DFT results

crystal & space group & theory & remark & E$_{mix}$ (ref. GaN and TiN, both Fm$\bar{3}$m) [meV per atom] \\
\hline
TiGaN$_{2}$ & P4/mmm & PET-OMAD-S (machine-learned potential) & doubtful: the cell and its end members may not have kept one structure & 142.9 \\